{"formula": "Mg11ZnSe12", "sg": "P3m1", "xc": "the study of doping limits (r²SCAN+rVV10, against HSE06's band edges)", "p-type dopability limit above the valence band edge [eV]": 0.45, "n-type doping limit below the conduction band minimum [eV]": 0.76, "lower of the n-type and p-type doping limits [eV]": 0.45}
{"formula": "stannite Cu2HgSiTe4", "xc": "the study of doping limits (r²SCAN+rVV10, against HSE06's band edges)", "p-type dopability limit above the valence band edge [eV]": -0.08, "n-type doping limit below the conduction band minimum [eV]": 0.38}
{"formula": "ordered Mg0.5Zn0.5O", "sg": "I-42d", "xc": "the study of doping limits (r²SCAN, against HSE06's band edges)", "p-type dopability limit above the valence band edge [eV]": 0.12, "n-type doping limit below the conduction band minimum [eV]": -1.33}
{"formula": "zinc orthoperiodate (Zn5I2O12)", "sg": "P312", "xc": "the study of doping limits (r²SCAN, against HSE06's band edges)", "p-type dopability limit above the valence band edge [eV]": 1.74, "n-type doping limit below the conduction band minimum [eV]": 0.34, "lower of the n-type and p-type doping limits [eV]": 0.34}
{"formula": "HfSi5N8", "sg": "C2/m", "xc": "the study of doping limits (r²SCAN, against HSE06's band edges)", "p-type dopability limit above the valence band edge [eV]": 0.88, "n-type doping limit below the conduction band minimum [eV]": -0.61}
{"formula": "YIn7O12", "sg": "R3", "xc": "the study of doping limits (r²SCAN, against HSE06's band edges)", "p-type dopability limit above the valence band edge [eV]": 0.97, "n-type doping limit below the conduction band minimum [eV]": -1.56}
{"formula": "MgAl6GeP8", "sg": "Pm", "xc": "the study of doping limits (r²SCAN, against HSE06's band edges)", "p-type dopability limit above the valence band edge [eV]": 1.08, "n-type doping limit below the conduction band minimum [eV]": 0.68, "lower of the n-type and p-type doping limits [eV]": 0.68}
{"formula": "β-gallium(III) nitride", "xc": "the study of doping limits (r²SCAN, against HSE06's band edges)", "p-type dopability limit above the valence band edge [eV]": 0.10, "n-type doping limit below the conduction band minimum [eV]": -1.52}
{"formula": "wurtzite boron arsenide", "sg": "P63mc", "xc": "the study of doping limits (r²SCAN+rVV10, against HSE06's band edges)", "p-type dopability limit above the valence band edge [eV]": -1.28, "n-type doping limit below the conduction band minimum [eV]": -0.04}
{"formula": "MgBeC", "sg": "P63/mmc", "xc": "the study of doping limits (r²SCAN, against HSE06's band edges)", "p-type dopability limit above the valence band edge [eV]": -0.46, "n-type doping limit below the conduction band minimum [eV]": -0.10}
{"formula": "Mg3Te2Se", "sg": "Cmc21", "xc": "the study of doping limits (r²SCAN+rVV10, against HSE06's band edges)", "p-type dopability limit above the valence band edge [eV]": 0.31, "n-type doping limit below the conduction band minimum [eV]": -0.18, "larger of the n-type and p-type doping limits [eV]": 0.31}
{"formula": "ordered Hf0.5Ti0.5S3", "sg": "Pm", "xc": "the study of doping limits (r²SCAN+rVV10, against HSE06's band edges)", "p-type dopability limit above the valence band edge [eV]": -0.45, "n-type doping limit below the conduction band minimum [eV]": -0.67}
{"formula": "NiPtP4", "sg": "Pna21", "xc": "the study of doping limits (r²SCAN, against HSE06's band edges)", "p-type dopability limit above the valence band edge [eV]": -0.62, "n-type doping limit below the conduction band minimum [eV]": -0.96}
{"formula": "LiCu3Ti2O6", "sg": "C2/m", "xc": "the study of doping limits (r²SCAN, against HSE06's band edges)", "p-type dopability limit above the valence band edge [eV]": 0.36, "n-type doping limit below the conduction band minimum [eV]": 0.92}
{"formula": "silicon phosphide (SiP)", "sg": "Cmc21", "xc": "the study of doping limits (r²SCAN+rVV10, against HSE06's band edges)", "p-type dopability limit above the valence band edge [eV]": -0.30, "n-type doping limit below the conduction band minimum [eV]": -0.49, "larger of the n-type and p-type doping limits [eV]": -0.30}
{"formula": "praseodymium oxytelluride (Pr2O2Te)", "sg": "I4/mmm", "xc": "the study of doping limits (r²SCAN, against HSE06's band edges)", "p-type dopability limit above the valence band edge [eV]": -0.28}
{"formula": "Mg2ZnBeSe4", "sg": "I-4", "xc": "the study of doping limits (r²SCAN, against HSE06's band edges)", "p-type dopability limit above the valence band edge [eV]": 0.00, "n-type doping limit below the conduction band minimum [eV]": 0.39}
{"formula": "Zn2PN3", "sg": "Cmc21", "xc": "the study of doping limits (r²SCAN, against HSE06's band edges)", "p-type dopability limit above the valence band edge [eV]": 0.45, "n-type doping limit below the conduction band minimum [eV]": 0.71}
{"formula": "wurtzite boron phosphide", "xc": "the study of doping limits (r²SCAN+rVV10, against HSE06's band edges)", "p-type dopability limit above the valence band edge [eV]": -1.20, "n-type doping limit below the conduction band minimum [eV]": -0.84}
{"formula": "K6MgSi8", "sg": "Pa-3", "xc": "the study of doping limits (r²SCAN, against HSE06's band edges)", "p-type dopability limit above the valence band edge [eV]": 1.82, "n-type doping limit below the conduction band minimum [eV]": 0.06, "lower of the n-type and p-type doping limits [eV]": 0.06}
{"formula": "Sc2Si2Te3S3", "sg": "P1", "xc": "the study of doping limits (r²SCAN+rVV10, against HSE06's band edges)", "p-type dopability limit above the valence band edge [eV]": 0.27, "n-type doping limit below the conduction band minimum [eV]": -0.32}
{"formula": "ZnBeO2", "sg": "Pna21", "xc": "the study of doping limits (r²SCAN, against HSE06's band edges)", "p-type dopability limit above the valence band edge [eV]": 0.59, "n-type doping limit below the conduction band minimum [eV]": 0.10}
{"formula": "BaGa4O7", "sg": "P63/m", "xc": "the study of doping limits (r²SCAN, against HSE06's band edges)", "p-type dopability limit above the valence band edge [eV]": 1.07, "n-type doping limit below the conduction band minimum [eV]": 0.17}
{"formula": "Sc2(CN2)3", "sg": "R-3c", "xc": "the study of doping limits (r²SCAN, against HSE06's band edges)", "p-type dopability limit above the valence band edge [eV]": 1.84, "n-type doping limit below the conduction band minimum [eV]": 0.68}